Formula  Space group  Functional  Shear elastic modulus [GPa]  Young's modulus [GPa]
Hf2CPo  P63/mmc, #194  GGA-PBEsol  87  217